Computed values

Q: What does hybrid DFT (HSE06) give for Cd2AgBO4 (I-42m)?
A: The calculated band gap is 1.40 eV.

Task: estimate the DFT (PBEsol) result for Co2TaTiSi2 (Amm2) ((010) biaxial strain, ε = -1.2%).
Answer: calculated band gap 0.00 eV